DFT results

Formula & Space group & Functional & Calculated least direct gap [eV] \\
\hline
MgCd2Se2S & Cmc21 & r2SCAN+rVV10 & 1.96 \\